Rb3NaAu2BiSb [Pm]
functional: BLYP
remark: doubtful: it includes the strain energy of another functional's geometry
ΔH_mix relative to Rb3NaAu2Sb2 (Pm) and Rb3NaAu2Bi2 (Pm): 4.232 meV/atom